At the r2SCAN+rVV10 level, the (10-10) facet of 1T-NiTe2 (10.0 Å thick layer) shows a density of states within about 0.2 eV of the Fermi level of 0.496 states/eV per atom. According to PBE+D4, the (001) facet of lautite (CuAsS) (5.4 Å thick layer) has a density of states within about 0.2 eV of the Fermi level of 0.297 states/eV per atom. At the r²SCAN level, the (001) surface of RuRh (C2/m) (16.5 Å film) shows a density of states within about 0.2 eV of the Fermi level of 1.217 states/eV per atom. According to r²SCAN, a (110) surface slab of KHg2 intermetallic (around 11 Å in thickness) (remark: doubtful) has a density of states within about 0.2 eV of the Fermi level of 0.443 states/eV per atom. At the rVV10 level, a 2D sheet of silver cadmium antimonide AgCdSb3 (I4mm) (1L) shows a density of states within about 0.2 eV of the Fermi level of 0.445 states/eV per atom. According to LDA, a (100) surface slab of nickel germanide NiGe (around 8 Å in thickness) has a density of states within about 0.2 eV of the Fermi level of 0.565 states/eV per atom. At the PBE level, the (100) surface of TiMo (Cmmm) (9.5 Å film) shows a density of states within about 0.2 eV of the Fermi level of 1.343 states/eV per atom. At the LDA level, Bi2Te3-type In2Te3 shows a density of states within about 0.2 eV of the Fermi level of 0.287 states/eV per atom. At the PBEsol level, the (001) surface of rutile VO2 (P42/mnm) (7.0 Å film) shows a density of states within about 0.2 eV of the Fermi level of 0.472 states/eV per atom, a spin polarisation near the Fermi level of 81.25 % and a largest spin moment on one atom of 0.916 μB. At the PBEsol level, a (110) surface slab of magnesium oxide MgO (approx. thickness 12 Å, Co instead of the outermost Mg) shows a density of states within about 0.2 eV of the Fermi level of 0.325 states/eV per atom, a spin polarisation near the Fermi level of -99.97 % and a largest spin moment on one atom of 2.317 μB. At the r2SCAN+rVV10 level, a sheet of H2CoO2 (P-3m1) (3 layers) (remark: doubtful: the average over energy may be far from the value at the Fermi level itself, and can even change the other way) shows a density of states within about 0.2 eV of the Fermi level of 0.993 states/eV per atom. At the PBEsol level, the (010) facet of LiBi2 intermetallic (Cmcm) (15.3 Å thick layer) shows a density of states within about 0.2 eV of the Fermi level of 0.440 states/eV per atom. According to LDA, the (110) surface of NbC (F-43m) (5.1 Å film) has a density of states within about 0.2 eV of the Fermi level of 0.570 states/eV per atom. At the PBE level, Ta2AsP (Imm2) shows a density of states within about 0.2 eV of the Fermi level of 0.139 states/eV per atom. According to PBEsol, a 2D sheet of 1T-TiSe2 (P-3m1) (thickness of 2 layers) has a density of states within about 0.2 eV of the Fermi level of 0.284 states/eV per atom. According to PBEsol, the (311) facet of Cu (10.7 Å thick layer) has a density of states within about 0.2 eV of the Fermi level of 0.293 states/eV per atom.